ZrCuIn [#216] (lattice parameters set to ZrAuIn values) was studied in HSE06, where its frequency of the lowest Γ-point optical mode (negative values denote imaginary frequencies) equals 139.7 cm⁻¹. Within PBEsol, NbTiSi$_4$ [#12] is found to have a frequency of the lowest Γ-point optical mode (negative values denote imaginary frequencies) of 164.2 cm⁻¹.